{"formula": "Sn4PtPd", "sg": "P4/mmm, no. 123", "xc": "r²SCAN", "compression modulus [GPa]": 98}